Calculated properties

Task: estimate the rev-vdW-DF2//r2SCAN+rVV10 result for the reaction Al(NH3)* + NH3(g) → Al(NH3)2* at a top Al atom (originally bonded to 5 F) on α-AlF$_3$, (11$\bar{2}$0) surface (1.39 nm² cell) (remark: not checked against measurements; a state may be metastable).
Answer: reaction energy ΔE for taking up the ligand -1.30 eV

Task: estimate the rev-vdW-DF2//r2SCAN+rVV10 result for the reaction Ga(C2H5)* + F* + Zn(C2H5)2(g) → Ga(C2H5)2* + ZnF(C2H5)(g) at the added Ga atom (originally bonded to 6 F) on GaF$_3$(01$\bar{1}$2) with a single extra GaF$_3$ formula unit (2.01 nm² cell) (remark: not checked against measurements).
Answer: reaction energy ΔE for taking up the ligand -0.24 eV

Task: estimate the rev-vdW-DF2//r2SCAN+rVV10 result for the reaction In(tfac)* + F* + Htfac(g) → In(tfac)2* + HF(g) (tfac = trifluoroacetylacetonate) at a top In atom (originally bonded to 6 F) on InF$_3$ surface with (01$\bar{1}$2) orientation (1.17 nm² cell) (remark: not checked against measurements; a state may be metastable).
Answer: reaction energy ΔE for taking up the ligand 0.25 eV

Q: What does HSE06-D3(BJ)//r2SCAN+rVV10 give for the reaction ScBr2* + F* + HBr(g) → ScBr3* + HF(g) at a top Sc atom (originally bonded to 6 F) on ScF$_3$(100) surface at a six-coordinate site (1.62 nm² cell) (remark: not checked against measurements; a state may be metastable)?
A: The reaction energy ΔE for taking up the ligand is 0.67 eV.

Task: estimate the HSE06-D3(BJ)//r2SCAN+rVV10 result for the reaction Hf(HCOO)2* + F* + HCOOH(g) → Hf(HCOO)3* + HF(g) at a top Hf atom (originally bonded to 6 F; already out on the surface, 6.3 Å from its lattice site) on fluorinated ($\bar{1}$11) facet of m-HfO$_2$ carrying 18.3 F per square nanometre (in a rebuilt form of the surface, 1.31 nm² cell) (remark: not checked against measurements; includes a rearrangement of the surface; the surface has many rebuilt forms, and lower ones may exist; the surface is metastable, as it has a lower form).
Answer: reaction energy ΔE for taking up the ligand 0.03 eV